Calculated properties

Within PET-OMat-S (machine-learned potential), HfAl$_3$C$_2$N$_2$ (C2/m) (remark: without LO-TO splitting) is found to have a top optical phonon of 714 cm-1.

La$_2$FeRu$_2$Ni (C2/m) was studied in MACE-MPA-0 (machine-learned potential) (remark: without LO-TO splitting), where its top optical phonon equals 205 cm-1.

Within GGA-PBEsol, Zr$_2$ZnAl (Pmmm) (remark: without LO-TO splitting) is found to have a top optical phonon of 294 cm-1.

ScPt$_2$Cd (P4/mmm) was studied in GGA-PBEsol (remark: without LO-TO splitting), where its top optical phonon equals 232 cm-1.

ordered Mg$_{0.5}$Zn$_{0.5}$S (R3m) was studied in r²SCAN (remark: without LO-TO splitting), where its top optical phonon equals 395 cm-1.

ZrSi$_5$N$_8$ (I$\bar{4}$) was studied in GFN1-xTB (tight binding) (remark: without LO-TO splitting), where its top optical phonon equals 839 cm-1.

Within PET-OMat-S (machine-learned potential), HfNiSi3 (Cmmm) (remark: without LO-TO splitting) is found to have a top optical phonon of 517 cm-1.

CoCu$_6$ (R$\bar{3}$m) was studied in EAM (force field) (remark: without LO-TO splitting), where its top optical phonon equals 283 cm-1.

Ni$_2$PtAl$_5$ (Imm2) was studied in SevenNet-l3i5 (machine-learned potential) (remark: without LO-TO splitting), where its top optical phonon equals 394 cm-1.

Pd4LiAg2 (Immm) was studied in SevenNet-0 (machine-learned potential) (remark: without LO-TO splitting), where its top optical phonon equals 319 cm-1.

Within GGA-PBEsol, Hf4Ga3Al (Pmm2) (remark: without LO-TO splitting) is found to have a top optical phonon of 375 cm-1.

PbMnC$_2$O$_6$ (R$\bar{3}$m) was studied in SevenNet-l3i5 (machine-learned potential) (remark: without LO-TO splitting), where its top optical phonon equals 1381 cm-1.